HfO2 [Pca21], In on Hf's site, charge 0, spin 1/2, about C1 symmetry, nucleus: O with 3 Hf at 2.10 to 2.22 Å and 1 O at 2.32 Å, 2.32 Å from the atom with the most spin by HSE (remark: a lower, rearranged state exists; the electron may be partly the host's own) → PAW-sphere p spin population of the atom 0.346 electrons
monoclinic ZrO2 [P21/c], F on O's site next to Ga on Zr's site, charge -1, spin 1/2, on the O site with 3 Zr at a mean 2.09 Å, about C1 symmetry, nucleus: O with 3 Zr at 2.08 to 2.18 Å, 2.48 Å from the atom with the most spin by HSE (remark: this charge is never the stable one) → PAW-sphere p spin population of the atom 0.013 electrons
wurtzite AlN [P63mc], Ga on Al's site next to Zn on Al's site, charge +1, spin 1, about Cs symmetry, nucleus: N with 3 Al at 1.87 to 1.91 Å and 1 Zn at 1.93 Å, 3.27 Å from the atom with the most spin, mean of 2 alike by HSE → PAW-sphere p spin population of the atom 0.125 electrons
alpha-alumina, Ca_Al–Cu_i pair, charge +2, spin 1, about C1 symmetry, nucleus: O with 1 Cu at 1.87 Å, 3 Al at 1.88 to 2.10 Å and 1 Ca at 2.33 Å, 1.87 Å from the atom with the most spin by HSE → PAW-sphere p spin population of the atom 0.167 electrons